{"formula": "ScVCl₂F₄", "sg": "P1, triclinic", "xc": "r²SCANh", "calculated band gap Eg [eV]": 2.43}
{"formula": "NaBiS₂ (sodium bismuth sulfide)", "sg": "I4₁/amd, tetragonal", "xc": "r²SCAN+rVV10", "density ρ [g/cm^3]": 5.36, "energy above the convex hull of competing phases [meV/atom]": 22, "crystal binding energy relative to isolated atoms [eV per atom]": 3.32}
{"formula": "MoCr2C2", "sg": "Cmcm", "xc": "DFT-r2SCAN", "maximum atomic magnetic moment μ_max [μ_B]": 1.97, "saturation magnetic polarisation Js [T]": 0.00, "modulus of the electron spin polarization P(EF) [%]": 0.0, "energy change from FM to the most stable non-FM ordering [meV per magnetic atom]": -110}
{"formula": "LiCuAl₂Se₄ (lithium copper aluminum selenide)", "sg": "I4̄, tetragonal", "xc": "r²SCAN+rVV10", "cell volume per atom [Å³ per atom]": 22.0}